First-principles data

A Br atom (bonded to Hf, and to Mo of the surface; one of 2 alike) of intact adsorbed HfBr4 on bare Mo(110) surface (at a coverage of 0.89/nm²) was studied in r2SCAN on r2SCAN+rVV10 geometries (remark: partly dissociated, with a bond stretched by over 18%), where its ground-state q<sub>Bader</sub>(Br) equals -0.63 e, its Br Bader charge (core-hole state, incl. hole charge) equals -0.06 e and its adsorbate's uptake of Bader electrons in response to core ionisation (overstates the charge transfer) equals 0.67.

Within r2SCAN meta-GGA, Br migration by the interstitial mechanism in Ir (Fm-3m) (at the highest saddle for diffusion in three dimensions, Br next to 6 Ir, host Ir displaced off the lattice sites) is found to have a Bader charge on Br of 0.00 e and a V<sub>Bader</sub>(Br) of 12.3 Å^3.